Simulation summary

Crystal & Case & Functional & Remark & Result \\
\hline
Al-substituted polar orthorhombic HfO2 with Al on 6.25% of cation sites and 1.56% of the O sites vacant to compensate it & (111) film at -2% biaxial strain, one quasi-random Hf30Al2O63 cell, uniform polarization reversal through the tetragonal structure & r²SCAN & not checked against measurements; the polar phase is strongly distorted; the tetragonal structure is distorted & switching barrier 37.2 meV per formula unit; energy of the reversed state relative to the start, with the dopants left in place 35.5 meV per formula unit; spontaneous polarization (half the charge switched along c) 38.4 μC/cm² \\
wurtzite AlN with Gd on 33.3% of the cation sites & stress-free, one quasi-random Al32Gd16N48 cell, lowest unconstrained path found for polarization reversal in 48 formula units & r²SCAN & not checked against measurements & switching barrier 21.4 meV per formula unit \\